Calculated properties

Q: What does MN15-L give for trigonal Mo₂MnS₂Se₄ [P3m1, #156] (remark: not the ground state)?
A: The density of states within about 0.2 eV of the Fermi level is 0.158 states/eV per atom, the spin polarisation near the Fermi level is 91.19 % and the largest spin moment on one atom is 3.952 μB.

Q: What does r2SCAN give for L12 YPd₃?
A: The density of states within about 0.2 eV of the Fermi level is 0.424 states/eV per atom, the mean Fermi velocity is 5.036 10⁵ m/s, the shear modulus (Hill average) is 58.82 GPa, the Young's modulus (Hill average) is 154.5 GPa, the elastic constant C11 is 195.4 GPa and the elastic constant C12 is 109.5 GPa.

Q: What does PBEsol give for hexagonal RuCo₅Cu₂ [P-6m2, #187]?
A: The density of states within about 0.2 eV of the Fermi level is 0.943 states/eV per atom, the spin polarisation near the Fermi level is -43.42 % and the largest spin moment on one atom is 1.680 μB.

Q: What does PBEsol give for fluorite-type titanium hydride (uniaxial strain ε = -1% along [110])?
A: The density of states within about 0.2 eV of the Fermi level is 0.457 states/eV per atom, the mean Fermi velocity is 2.088 10⁵ m/s, the energy relative to the unstrained cell is -1.449 meV/atom and the uniaxial stress, positive in tension is 0.398 GPa.

Task: estimate the LDA result for 1T-vanadium ditelluride.
Answer: density of states within about 0.2 eV of the Fermi level 0.837 states/eV per atom, mean Fermi velocity 2.843 10⁵ m/s, spin polarisation near the Fermi level -1.57 %, largest spin moment on one atom 0.468 μB and orbital moment of the most magnetic element 0.000 μB

Task: estimate the PBEsol result for rhombohedral MgCo₄Ga₃ [R-3m, #166].
Answer: density of states within about 0.2 eV of the Fermi level 0.338 states/eV per atom

Q: What does LAK give for cubic MgMnRh₂ [Fm-3m, #225] (remark: not the ground state)?
A: The density of states within about 0.2 eV of the Fermi level is 0.817 states/eV per atom, the mean Fermi velocity is 3.580 10⁵ m/s, the spin polarisation near the Fermi level is 42.78 % and the largest spin moment on one atom is 3.975 μB.

Task: estimate the MVS result for Rh2RuAl4 [R3m] (remark: doubtful: the average over energy may be far from the value at the Fermi level itself, and can even change the other way).
Answer: density of states within about 0.2 eV of the Fermi level 0.578 states/eV per atom

Q: What does LDA give for orthorhombic Nb₃CAs [Cmcm, #63]?
A: The density of states within about 0.2 eV of the Fermi level is 0.561 states/eV per atom.

Task: estimate the r2SCAN result for rhombohedral PbVF₆ [R-3, #148] (in the unit cell of PbMoF₆).
Answer: density of states within about 0.2 eV of the Fermi level 0.679 states/eV per atom, spin polarisation near the Fermi level 100 % and largest spin moment on one atom 0.989 μB

Q: What does r2SCAN give for PtCuAl6 [P4/mmm]?
A: The density of states within about 0.2 eV of the Fermi level is 0.340 states/eV per atom.

Task: estimate the N12 result for RhAgCu5Al [Pmm2] (+3.38% shear strain between [010] and [001]).
Answer: density of states within about 0.2 eV of the Fermi level 0.387 states/eV per atom